{"compound": "Fe5B2Si", "space_group": "I4/mcm", "system": "substitutional Cd impurity at the Si site (CdSi), 1 in every 4 substituted", "method": "r²SCAN", "energy of substitution [eV]": 3.4}
{"compound": "FrVN2", "space_group": "Fd-3m", "system": "substitutional Nb impurity at the vanadium site (Nb_V), 1 in every 8 substituted", "method": "PET-MAD-S 1.6 (machine-learned potential)", "energy of substitution [eV]": -0.2}
{"compound": "RuCo5Al6", "space_group": "C2/m", "system": "substitutional Ni impurity at the Co site (NiCo) (site 1 of 3), 1 in every 15 substituted", "method": "r²SCAN", "energy of substitution [eV]": -0.2}
{"compound": "delafossite AgInO2", "space_group": "R-3m", "system": "Ta substituting for In, 1 in 7", "method": "r2SCAN+D3(BJ)-ATM", "energy of substitution [eV]": -2.0}
{"compound": "In3BN4", "space_group": "P63mc", "system": "substitutional C impurity at the N site (CN) (site 1 of 2), 1 in every 16 substituted", "method": "r²SCAN", "energy of substitution [eV]": 2.9}
{"compound": "HfTi3Ge2Si6", "space_group": "C2", "system": "As substituting for Ge (10-fold site), 1 in 6", "method": "r²SCAN", "energy of substitution [eV]": -0.4}
{"compound": "Pb3SnSSe3", "space_group": "Pmm2", "system": "substitutional As impurity at the Se site (AsSe) (site 2 of 3), 1 in every 12 substituted", "method": "HSE06", "remark": "doubtful: the cells may differ in a second way, such as a distortion that only some of them made, so their differences needn't come from the stated change", "energy of substitution [eV]": 1.3}
{"compound": "Mg2Cu3Zn", "space_group": "P63/mmc", "system": "substitutional Au impurity at the Zn site (AuZn), 1 in every 6 substituted", "method": "HSE06", "energy of substitution [eV]": -0.2}